Simulation summary

We ran PBEsol on a (11$\bar{2}$0) slab of Sc$_{3}$La$_{2}$ [No. 166] (3.4 Å thin film) and found that its density of states within about 0.2 eV of the Fermi level is 2.957 states/eV per atom.